| compound | space group | case | method | remark | binding energy of interstitial nitrogen to the vacancy excluding ZPE (positive for attraction) [eV] | N–vacancy binding energy (relative to interstitial N, positive for attraction, with r2SCAN ZPE correction) [eV] |
|---|---|---|---|---|---|---|
| Ta | Im-3m | N trapped at a vacancy, N next to 6 Ta | PBEsol on rescaled r2SCAN geometries | not checked against measurements | 0.38 | 0.38 |